First-principles data

Crystal	Case	Functional	Remark	Result
clean Mo(110)	one impact of a neutral 25 eV Xe atom, θ = 0° from the surface normal, impact parameter b = 0.87 Å (Mo, top layer) and 0.84 Å (Mo, depth 2.1 Å), T_slab = 0 K, depth = 0 at the topmost host atom, negative above	r2SCAN molecular dynamics	one trajectory, not a mean	potential energy gain after 1.3 fs -0.05 eV; potential energy gain after 11.6 fs -0.07 eV; potential energy gain after 22.3 fs -0.03 eV; potential energy gain after 33 fs 0.43 eV; potential energy gain after 44 fs 4.11 eV; potential energy gain after 54.6 fs 10.35 eV
hydroxylated monoclinic HfO2(-111), with 2.3 terminal OH, 2.3 bridging OH and 2.3 H2O per nm²	one impact of a neutral 25 eV Ar atom, normal incidence, impact parameters 1.16 Å to H (0.2 Å above the surface) and 1.18 Å to O (0.3 Å below), slab at 0 K, depth measured from the topmost host atom, positive inward	r2SCAN molecular dynamics	the total energy wasn't well conserved; one trajectory, not a mean	potential energy gain after 42.1 fs 8.29 eV; potential energy gain after 51.6 fs 11.55 eV; potential energy gain after 59.4 fs 16.50 eV; potential energy gain after 71.3 fs 15.91 eV; potential energy gain after 97.1 fs 10.50 eV; potential energy gain after 107.7 fs 10.95 eV
initially bare Si(100), with buckled dimers (p(2×2)), after adding 13.5 F per nm²	one impact of a neutral 25 eV Cl atom, incident along the normal, aimed at a point 0.1 Å from the highest Si atom, on a line that passes 1.30 Å from F 0.8 Å above the top and 1.50 Å from F 0.6 Å above the top, slab at 0 K, depths below the host's highest atom, negative above it	r2SCAN molecular dynamics	one trajectory, not a mean	potential energy gain after 58 fs 9.89 eV; potential energy gain after 99.3 fs 16.76 eV; potential energy gain after 140.2 fs 15.46 eV; potential energy gain after 182 fs 13.10 eV; potential energy gain after 263.6 fs 11.27 eV; potential energy gain after 303.8 fs 9.58 eV
bare MgO(100) surface	one impact of a neutral 35 eV Ar atom, incident along the normal, aimed at a point 0.1 Å from the middle of the widest gap between the top atoms, on a line that passes 1.40 Å from O at the top and 1.45 Å from Mg at the top, slab at 0 K, depths below the host's highest atom, negative above it	r2SCAN molecular dynamics	the total energy wasn't well conserved; one trajectory, not a mean	potential energy gain after 1 fs -0.05 eV; potential energy gain after 6 fs -0.04 eV; potential energy gain after 11 fs 0.23 eV; potential energy gain after 16 fs 1.98 eV; potential energy gain after 21.4 fs 8.89 eV; potential energy gain after 25.1 fs 14.91 eV
rearranged form of amorphous Si3N4 with NH2 and NH	one impact of a neutral 25 eV He atom, incident along the normal, on a line that passes 1.12 Å from N 4.2 Å below the top and 0.41 Å from Si 5.2 Å below the top, slab at 0 K, depths below the host's highest atom, negative above it	r2SCAN molecular dynamics	the pseudopotentials make the closest collision's repulsion too low; one trajectory, not a mean; a learned potential made the glass	potential energy gain after 0.4 fs 0.00 eV; potential energy gain after 2.2 fs 0.02 eV; potential energy gain after 4.1 fs 0.05 eV; potential energy gain after 6 fs 0.09 eV; potential energy gain after 7.9 fs 0.16 eV; potential energy gain after 9.8 fs 0.52 eV
initially clean W(110) surface with Cl at a coverage of 10.6 × 10¹⁴ cm⁻²	recoil ejection of WCl from the surface, recoil: 10.86 eV to whole WCl, direction: outward normal, W-W bonds to surface: 10, depth of group's W below highest atom: 2.38 Å, cell: 0.85 nm², temperature: 0 K, one trajectory	r2SCAN molecular dynamics	-	potential energy gain after 16.95 fs 0.97 eV; potential energy gain after 35.48 fs 2.36 eV; potential energy gain after 55.93 fs 4.32 eV; potential energy gain after 77.99 fs 6.04 eV; potential energy gain after 106 fs 7.34 eV; potential energy gain after 141.72 fs 7.68 eV
initially clean Al(110) surface with Br at a coverage of 17.8 × 10¹⁴ cm⁻²	recoil ejection of Br from the surface, PKA: outermost Br with 1 Br–Al bond to the surface, E_PKA = 5.424 eV, direction: outward normal, cell: 0.90 nm², temperature: 0 K, one trajectory	r2SCAN molecular dynamics	-	potential energy gain after 15.4 fs 0.57 eV; potential energy gain after 32.02 fs 1.35 eV; potential energy gain after 47.72 fs 2.02 eV; potential energy gain after 69.84 fs 2.70 eV; potential energy gain after 99.27 fs 2.73 eV; potential energy gain after 141.59 fs 2.55 eV
a-Al2O3 with F (reconstructed)	recoil ejection of F from the surface, PKA: outermost F with 1 F–Al bond to the surface, E_PKA = 8.471 eV, direction: outward normal, cell: 1.11 nm², temperature: 0 K, one trajectory	r2SCAN molecular dynamics	a learned potential made the glass	potential energy gain after 6 fs 1.52 eV; potential energy gain after 12.91 fs 3.35 eV; potential energy gain after 19.71 fs 4.55 eV; potential energy gain after 29.48 fs 5.67 eV; potential energy gain after 41.2 fs 6.39 eV; potential energy gain after 54.76 fs 6.85 eV
initially adsorbate-free TiN(100) slab with Cl added at an areal density of 8.4 nm⁻²	recoil ejection of TiCl from the surface, COM kick to TiCl along the outward normal, E_recoil = 10.87 eV, 5 Ti-N bonds to slab, group's Ti at depth 2.21 Å from topmost atom, A_cell = 0.71 nm², T = 0 K, one run	r2SCAN molecular dynamics	-	potential energy gain after 10.25 fs 0.67 eV; potential energy gain after 21.51 fs 1.94 eV; potential energy gain after 33.32 fs 3.38 eV; potential energy gain after 46.19 fs 3.95 eV; potential energy gain after 60.48 fs 4.02 eV; potential energy gain after 74.55 fs 4.27 eV
MoS2 monolayer	one impact of a neutral 25 eV Kr atom, incidence: normal, impact parameters: 1.44 Å and 1.89 Å (two first-layer S atoms), slab temperature: 0 K, depth origin: topmost host atom, positive downward	r2SCAN molecular dynamics	one trajectory, not a mean	potential energy gain after 95 fs 20.20 eV; potential energy gain after 167.2 fs 14.62 eV; potential energy gain after 186 fs 11.69 eV; potential energy gain after 201.9 fs 8.69 eV; potential energy gain after 231.7 fs 6.82 eV; potential energy gain after 272.4 fs 7.30 eV
(101) α-cristobalite SiO2 with an OCH3 density of 4.9 nm⁻²	recoil ejection of O from the surface, single recoil event of 12.02 eV, O knocked outward at 0° to the surface normal, starting 3.31 Å below the highest atom, 2 O-Si bonds to the substrate, 1.63 nm² supercell at 0 K	r2SCAN molecular dynamics	-	potential energy gain after 75.94 fs 9.89 eV; potential energy gain after 96.94 fs 9.43 eV; potential energy gain after 119.44 fs 9.25 eV; potential energy gain after 140.44 fs 9.77 eV
initially clean Ru(10-10) surface with O at a coverage of 8.7 × 10¹⁴ cm⁻²	recoil ejection of O from the surface, outermost surface O, 3-fold coordinated to Ru, one run after a 6.022 eV kick straight out along the normal, lateral cell area 0.92 nm², 0 K	r2SCAN molecular dynamics	-	potential energy gain after 6.59 fs 1.52 eV; potential energy gain after 14.89 fs 3.44 eV; potential energy gain after 25.74 fs 4.37 eV; potential energy gain after 39.44 fs 4.90 eV; potential energy gain after 61.82 fs 5.22 eV
rearranged amorphous InGaZnO4 with OH	recoil ejection of Ga from the surface, single recoil event of 16.41 eV, Ga knocked outward at 0° to the surface normal, starting 1.74 Å below the highest atom, 4 Ga-O bonds to the substrate, 1.16 nm² supercell at 0 K	r2SCAN molecular dynamics	a learned potential made the glass	potential energy gain after 70.52 fs 9.67 eV; potential energy gain after 87.02 fs 11.07 eV; potential energy gain after 105.02 fs 12.21 eV; potential energy gain after 124.52 fs 12.65 eV; potential energy gain after 148.52 fs 12.85 eV
freestanding 1L h-BN	one impact of a neutral 25 eV Cl atom, normal incidence, on a line 0.71 Å from B and 0.73 Å from N, both at the top, slab at 0 K, depth measured down from the highest host atom, negative above it	r2SCAN molecular dynamics	one trajectory, not a mean	potential energy gain after 52.8 fs 16.05 eV; potential energy gain after 93.8 fs 13.36 eV; potential energy gain after 129.8 fs 13.64 eV; potential energy gain after 161 fs 11.15 eV; potential energy gain after 241.3 fs 10.43 eV; potential energy gain after 283.2 fs 9.43 eV